First-principles data

wurtzite AlN (P63mc), Si on Al's site next to a vacancy of Al, charge 0, spin 1, about C1 symmetry, nucleus: Al with 4 N at 1.87 to 1.89 Å, 3.79 Å from the atom with the most spin, mean of 2 alike | PBEsol on HSE06 geometries | quadrupole coupling constant C<sub>Q</sub>(²⁷Al): 2.97 MHz | net unpaired spin inside the atomic Voronoi polyhedron: 0.001 electrons